hydroxylated (101) surface of α-cristobalite SiO₂, 4.9 OH nm⁻², all single silanols, reaction O-HfCl3* + Me2NNH2 → O-HfCl2(NHNMe2)* + HCl (co-reactant's ligand exchange; following O-H* + HfCl4 → O-HfCl3* + HCl; the grafted Hf is bonded to one O and one OH of the surface), 1.63 nm² simulation cell
functional: HSE06-D3(BJ)//r2SCAN+rVV10
remark: not checked against measurements
energy of adsorption before reaction, with negative values for bound states: -1.18 eV
energy of reaction between isolated reactants and isolated products: 0.22 eV
reaction energy ΔE, separated reactants → adsorbed products (before desorption): -0.20 eV
energy of desorption of the gaseous product: 0.42 eV